Within LDA, tetragonal (P42/nmc) ZrO$_2$ with Si on 6.25% of the cation sites, the dopants occupying adjacent cation planes in turn, normal to the b axis of the polar phase (no external stress, supercell composition Zr$_{30}$Si$_2$O$_{64}$) (remark: not checked against measurements) is found to have a smallest pseudocubic lattice constant of 5.021 Å, an intermediate pseudo-cubic cell parameter of 5.046 Å and a long-axis lattice parameter of the pseudocubic cell of 5.046 Å.